Simulation summary

We ran PBEsol on Si: the Si(001) surface with 6 O added, structure 6d1ec9 and found that its net change in energy since the start is -7.28 eV.